First-principles data

V3PN (space group Cmcm), (100) top surface, current in that plane and perpendicular to [001], single crystal with fully diffuse surfaces
functional: r2SCAN + a Boltzmann size-effect model
remark: not checked against measurements; its bulk resistivity comes from a calculation that missed its lab check; the mean free path is too short for Boltzmann transport to be reliable
electrical resistivity at T = 295 K for a square cross-section interconnect line with 5 nm width: 135 μΩ·cm
electrical resistivity at T = 295 K for a square cross-section interconnect line with 10 nm width: 113 μΩ·cm
electrical resistivity at T = 295 K for a square cross-section interconnect line with 20 nm width: 103 μΩ·cm

CuBe2 (space group Fd-3m), r2SCAN structure
functional: PBEsol + Boltzmann transport with a constant relaxation time
remark: the same calculation in r2SCAN missed its lab check on Hall coefficients for a constant mean free path; the mean Hall coefficient's sign depends on the scattering that is assumed
ordinary low-field Hall coefficient R_H at 295 K (negative for electrons): -0.219 ×10⁻¹⁰ m³/C

hydroxylated α-cristobalite SiO2(101) (single silanols, 4.9 OH/nm²), band of the symmetric C-H stretch of CH3 bonded to C (one mode per cell) at the reacting site after the step O-H* + Ru(EtCp)(dmpd) → O-Ru(EtCp)* + Hdmpd (dmpd = 2,4-dimethylpentadienyl), 1.6 nm² cell
functional: r2SCAN+rVV10
remark: such values missed their lab check in r2SCAN+rVV10; the product may have lower forms
ν̃_harm: 3021 cm-1
anharmonic vibrational frequency in the Morse approximation: 2892 cm-1
harmonic frequency with H replaced by D: 2170 cm-1

aqueous cleavage of the Ge-S bond of Ge(OH)3-SGeH3 (a cluster model of sulfur-passivated germanium) by HF2⁻, 3 further explicit waters, etchant at 1 mol/L, associative path
functional: PBE0-D3(BJ)/SMD//B3LYP-D4
remark: this method missed its lab check; the change with temperature is unreliable
log10(k_Eyring/s⁻¹) per bond at 80 °C with 1 mol/L etchant: 2.6

gallium monophosphide, indium dopant on a gallium site (InGa), in the growth that favours it most, with chemical potentials relative to the elements of -0.76 eV for In and -1.05 eV for Ga
functional: r2SCAN with HSE06 band edges
remark: not checked against measurements
defect formation energy of the 0 charge state for E_F at the valence band edge: 0.23 eV
formation energy for E_F in the middle of the band gap: 0.23 eV

Ge:Ga (Fd-3m, [Ga] = 2.0×10²⁰ cm⁻³, 0.463% of Ge sites), periodic array of neutral dopants, at the undoped r2SCAN lattice, no spin-orbit coupling, conduction band edge taken at L
functional: LAK on r2SCAN geometries
remark: not checked against measurements
M_rms·V_cell for dopant scattering of holes (q = 0.37 Å⁻¹, states 0.16 eV from E_v): 75 eV Å³

Ge dangling bond back-bonded to two Ge and one O near the GeO2/Ge(001) interface, 0.9 Å into the Ge from interface 1, total charge 0, reaction: Ge• + H2O → Ge-OH + H
functional: LC-ωPBE
remark: one path at one site in one model; the released atom ends up bonded, not free; an end point may not be fully relaxed; more than one step, with one saddle converged; not checked against measurements
saddle-point energy relative to the neutral dangling bond and H2O at infinite separation: 2.03 eV

dissociation of PF3* into PF2* and F* on Si-terminated hexagonal MoSi2(10-11)
functional: RPBE//rev-vdW-DF2
remark: not checked against measurements; the surface itself rearranges
Δ_rE for separately adsorbed species: -0.75 eV

H-occupied O vacancy in amorphous In-Ga oxide with In:Ga = 1:2, mean over sites, Fermi level at the conduction band minimum, against ½O2 and ½H2
functional: r2SCAN
remark: a learned potential made the glass; not checked against measurements; some of its traps are shallow in r2SCAN, and may ionise in a larger cell
defect formation energy, q = -1: 4.93 eV

AlN(10-10), with one NH2 on each top Al and one H on each top N, band of the symmetric C-H stretch of CH3 bonded to N (5 modes per cell) at the reacting site after the step N-H* + Hf(NMe2)4 → N-Hf(NMe2)3* + HNMe2, 0.9 nm² cell
functional: PBEsol
remark: the product may have lower forms
harmonic freq. (intensity-weighted avg.): 2819 cm-1

Hf(OMe)4 adsorbed on amorphous Si3N4 with 4.3 NH2 and 4.3 NH per nm², coverage 0.86 per nm², intact
functional: r2SCAN+rVV10
remark: not checked against measurements; one small patch, and a learned potential made the glass; counts from the monomer, though the vapour can be largely dimers; the surface is metastable, as it has a lower form
adsorption energy, defined as E(adsorbate/surface) − E(surface) − E(free adsorbate): -2.27 eV

4H-carborundum, copper dopant on a silicon site (CuSi), 4H polytype, charge 0, spin 3/2, on the hexagonal site of Si, about C3v symmetry, nucleus: Si with 4 C at 1.86 to 1.90 Å, 3.1 Å from the atom with the most spin, mean of 3 alike
functional: DD-PBE0 on HSE06 geometries
remark: the isotropic part lacks core polarization
²⁹Si isotropic hf coupling (A_xx + A_yy + A_zz)/3: 3.71 MHz
²⁹Si anisotropic HFCC A_aniso (A∥ = A_iso + 2A_aniso): -0.61 MHz

gas-phase reaction AlMe2Cl(NH3) → AlMe2Cl + NH3
functional: PBE0-D3(BJ)
remark: this method missed its lab check
bond strength as the dissociation enthalpy at T = 298 K: 114.7 kJ mol⁻¹
ΔrS(298 K, 1 bar): 143 J/(mol K)

polar orthorhombic (Pca21) ZrO2 with V on 12.5% of the cation sites and N on 6.25% of the anion sites, stress-free, one quasi-random Zr28V4O60N4 cell, single domain, axis 1 the long one and 3 along the polarization as counted from fluorite
functional: r2SCAN
remark: not checked against measurements; the polar phase is strongly distorted; a more distorted form of the stress-free polar phase is lower
stiffness coefficient C44: 69 GPa
stiffness coefficient C55: 38 GPa
stiffness coefficient C66: 77 GPa

the aqueous oxidation of the Si-Si bond of SiH(SiH3)2-SiH3 (a cluster model of silicon) by ClO⁻, 3 further explicit waters, etchant at 1 mol/L, one-step oxidation
functional: ωB97M-V/SMD//B3LYP-D4
remark: this method missed its lab check
ΔE_el(separated reactants → reactant complex): -33.0 kJ mol⁻¹
electronic energy of the transition state relative to the separated reactants (2 Si-O bonds form, Si-Si breaks and O-Cl breaks): -5.9 kJ/mol
electronic energy of the post-reaction complex with respect to the separated reactants: -515.8 kJ mol⁻¹

SiCl adsorbed on Si-terminated PtSi(011) (axes b < a < c)
functional: rev-vdW-DF2
remark: some starts fell apart, so it may be short-lived
net Bader charge of the adsorbate: 0.44 e
ΔΦ_ads at an area of 1.58 nm² per adsorbate: 0.02 eV
top harmonic vibrational frequency of the adsorbed species: 521 cm-1